First-principles data

When a surface Ru atom (bonded to 6 Al and 4 Ru, and to C of the adsorbate; 0.1 Å above the adsorbate-free surface's top heavy atom; one of 2 alike) beside reacted tricarbonyl(2,3-dimethylbutadiene)ruthenium (split into C8H10O2Ru (on Al and Ru) and CO (on Ru)) on bare RuAl(110) surface (surface coverage 1.00 nm⁻²) is calculated with PBEsol ΔSCF on r2SCAN+rVV10 geometries (remark: its lab check passed, but had no case like this; other products may be lower), the Ru 3d5/2 binding energy shift relative to the substrate peak is 0.02 eV.